{"compound": "bulk AlAs (F-43m) in which Sn substitutes for 6.25% of the Al (N_Sn = 1.4×10²¹ cm⁻³)", "system": "periodically repeated neutral dopants, lattice constants fixed at the undoped r2SCAN values, no SOC", "method": "TASK on r2SCAN geometries", "remark": "not checked against measurements; its carriers are neither clearly free nor bound", "shift of the valence band edge on doping (aligned at the host's cores) [eV]": -0.033, "spectral weight kept by the valence band edge [%]": 98, "share of the valence band edge on Sn [%]": 2.3, "spin splitting of the valence band edge (minority minus majority) [eV]": 0.031, "shift of the conduction band edge on doping (aligned at the host's cores) [eV]": -0.081, "spectral weight kept by the conduction band edge [%]": 99}
{"compound": "4H-SiC:Al (P63mc, 0.781% of C sites, [Al] = 3.8×10²⁰ cm⁻³)", "system": "neutral dopants periodically arranged on quasi-cubic sites (4 Si neighbors, symmetry 3m), undoped lattice constants from r2SCAN, SOC omitted", "method": "LAK on r2SCAN geometries", "remark": "not checked against measurements; another form is close in energy, and other methods may prefer it", "shift of the valence band edge on doping (aligned at the host's cores) [eV]": -0.043, "spectral weight kept by the valence band edge [%]": 87, "share of the valence band edge on Al [%]": 0.2, "spin splitting of the valence band edge (minority minus majority) [eV]": 0.005, "shift of the conduction band edge on doping (aligned at the host's cores) [eV]": 0.011, "spectral weight kept by the conduction band edge [%]": 98}
{"compound": "Sb_Zn-doped Zn2SnO4 (P4122) at 12.5% site fraction, 3.1×10²¹ Sb/cm³", "system": "periodic supercell, dopant charge state q = 0, site next to 4 O, undoped r2SCAN cell parameters, site point group 2, SOC not included", "method": "r²SCAN", "remark": "not checked against measurements; its carriers are neither clearly free nor bound", "shift of the valence band edge on doping (aligned at the host's cores) [eV]": -0.076, "spectral weight kept by the valence band edge [%]": 87, "share of the valence band edge on Sb [%]": 0.6}
{"compound": "Br-doped InGaZnO4 (R3m, 1.56% of O sites, 7.7×10²⁰ cm⁻³)", "system": "Ga and Zn on distinct layers, neutral supercell dopants, site coordinated by 1 Ga + 3 Zn, host r2SCAN lattice constants, SOC neglected", "method": "TASK on r2SCAN geometries", "remark": "not checked against measurements", "shift of the valence band edge on doping (aligned at the host's cores) [eV]": -0.087, "spectral weight kept by the valence band edge [%]": 88, "share of the valence band edge on Br [%]": 0.9, "shift of the conduction band edge on doping (aligned at the host's cores) [eV]": -0.046, "spectral weight kept by the conduction band edge [%]": 98, "share of the conduction band edge on Br [%]": 0.5}
{"compound": "cubic BN (F-43m) doped with O on 1.56% of the N sites (1.3×10²¹ cm⁻³)", "system": "periodically repeated neutral dopants, lattice constants fixed at the undoped r2SCAN values, no SOC", "method": "LAK on r2SCAN geometries", "remark": "not checked against measurements", "shift of the valence band edge on doping (aligned at the host's cores) [eV]": -0.053, "spectral weight kept by the valence band edge [%]": 98, "share of the valence band edge on O [%]": 0.6, "shift of the conduction band edge on doping (aligned at the host's cores) [eV]": -0.111, "spectral weight kept by the conduction band edge [%]": 97, "share of the conduction band edge on O [%]": 2.0}
{"compound": "F-43m AlAs containing 6.8×10²⁰ cm⁻³ of Cd_Al defects (3.12% of Al sites)", "system": "periodically repeated neutral dopants, lattice constants fixed at the undoped r2SCAN values, no SOC", "method": "HSE06 on r2SCAN geometries", "remark": "not checked against measurements", "shift of the valence band edge on doping (aligned at the host's cores) [eV]": 0.160, "spectral weight kept by the valence band edge [%]": 83, "share of the valence band edge on Cd [%]": 4.9, "shift of the conduction band edge on doping (aligned at the host's cores) [eV]": 0.054, "spectral weight kept by the conduction band edge [%]": 98, "share of the conduction band edge on Cd [%]": 1.3}